First-principles data

CaLa3Se4 (Pm-3m), neutral Ca-on-Se antisite (Ca_Se) (next to 6 La), 32-site supercell
functional: MVS
D(E) averaged from about 0.4 eV below to about 0.4 eV above E_F: 0.461 states/eV per atom

Mg3AgCu2 (P4/mmm), neutral C interstitial, 24-atom cell
functional: optB88-vdW
D(E) averaged from about 0.4 eV below to about 0.4 eV above E_F: 0.296 states/eV per atom

A15 Ta3Au (Pm-3n), Bi replacing Ta (Bi_Ta), substitution level 1/24
functional: TPSS
D(E) averaged from about 0.4 eV below to about 0.4 eV above E_F: 0.976 states/eV per atom

LaCu3Ga4 (P4/mmm)
functional: SOGGA
D(E) averaged from about 0.4 eV below to about 0.4 eV above E_F: 0.450 states/eV per atom

La4BiAsSe2 (P2/m), Pb replacing Bi (Pb_Bi), 16.7% Pb doping
functional: r2SCAN meta-GGA
D(E) averaged from about 0.4 eV below to about 0.4 eV above E_F: 0.418 states/eV per atom

Cu2HgGeSe3Te (Cm)
functional: HSE12s
D(E) averaged from about 0.4 eV below to about 0.4 eV above E_F: 0.016 states/eV per atom

ordered Sn0.4Si0.1Ge0.5 (Cm)
functional: HSE12
D(E) averaged from about 0.4 eV below to about 0.4 eV above E_F: 0.020 states/eV per atom

Ba3Ru2ZnO9 (P-3m1)
functional: r2SCAN meta-GGA
D(E) averaged from about 0.4 eV below to about 0.4 eV above E_F: 0.615 states/eV per atom